Computed values

UY<sub>2</sub>CeO<sub>8</sub> in No. 47 by HSE06 => calculated bandgap 2.85 eV
Bi<sub>2</sub>Sc<sub>2</sub>BaO in No. 123 by HSE06 => calculated bandgap 0.00 eV
GaZn<sub>2</sub>AgS<sub>4</sub> in No. 121 by HSE06 => calculated bandgap 2.72 eV
RbKVSeS2 in C2/m by HSE06 => calculated bandgap 1.99 eV
PuErRb<sub>2</sub>Te<sub>4</sub> in No. 10 by r2SCAN+rVV10 (remark: 4f levels left out) => calculated bandgap 0.80 eV
Na2SnAs2Se6 in P-3 by HSE06 => calculated bandgap 0.98 eV
RuIn<sub>3</sub>Na<sub>4</sub>O<sub>8</sub> in No. 166 by HSE06 => calculated bandgap 1.80 eV
FeLuCsO<sub>3</sub> in No. 63 by HSE06 => calculated bandgap 2.51 eV
Bi2CrO6 in P42/mnm by HSE06 => calculated bandgap 0.08 eV; vs experiment: Bi2CrO6 (phase not stated): band gap = 2.05 eV
C<sub>8</sub>H<sub>20</sub>Br<sub>2</sub>N<sub>2</sub> in No. 14 by HSE06 => calculated bandgap 6.22 eV
Sn<sub>3</sub>GaSc<sub>2</sub> in No. 141 by r2SCAN => calculated bandgap 0.00 eV
RbMnScF6 in P312 by HSE06 => calculated bandgap 5.62 eV
CoSc<sub>3</sub>Si<sub>2</sub> in No. 62 by r2SCAN => calculated bandgap 0.00 eV
Sr<sub>2</sub>LiB<sub>5</sub>O<sub>10</sub> in No. 11 by HSE06 => calculated bandgap 7.01 eV
CuNiCo<sub>2</sub>N in No. 123 by r2SCAN => calculated bandgap 0.00 eV
TiHf<sub>5</sub>C<sub>5</sub> in No. 12 by r2SCAN => calculated bandgap 0.00 eV
Na3HoSi2O7 in No. 176 by HSE06 (remark: 4f levels left out) => calculated bandgap 5.72 eV
Ge<sub>3</sub>Se<sub>4</sub> in No. 12 by HSE06 => calculated bandgap 0.00 eV
PtPdCoV in No. 119 by r2SCAN => calculated bandgap 0.00 eV
CsEuS2 in P63/mmc by HSE06 => calculated bandgap 1.09 eV
ordered W<sub>0.5</sub>Mo<sub>0.5</sub>NiP<sub>2</sub> in No. 187 by HSE06 => calculated bandgap 0.00 eV
C<sub>11</sub>H<sub>8</sub>Br<sub>2</sub>N<sub>4</sub> in No. 9 by HSE06 => calculated bandgap 2.72 eV
MgNa<sub>2</sub>Si in No. 194 by HSE06 => calculated bandgap 0.38 eV
PuAgKCl<sub>5</sub> in No. 15 by HSE06 => calculated bandgap 3.50 eV
Al<sub>4</sub>Ga<sub>3</sub>ZnCa<sub>2</sub> in No. 115 by r2SCAN => calculated bandgap 0.00 eV
Sn<sub>3</sub>Rh<sub>2</sub>MgCa<sub>2</sub> in No. 8 by HSE06 => calculated bandgap 0.00 eV
ZnKRb<sub>2</sub>F<sub>6</sub> in No. 87 by HSE06 => calculated bandgap 0.89 eV
EuNb2O6 in Pnma by HSE06 => calculated bandgap 0.44 eV
AuCa<sub>6</sub>N<sub>3</sub> in No. 11 by HSE06 => calculated bandgap 0.00 eV
Au<sub>3</sub>PdCa in No. 63 by r2SCAN => calculated bandgap 0.00 eV
α-Hg<sub>2</sub>Te<sub>2</sub>O<sub>7</sub> by HSE06 => calculated bandgap 3.07 eV
InMnCaCl<sub>5</sub> in No. 15 by HSE06 => calculated bandgap 4.44 eV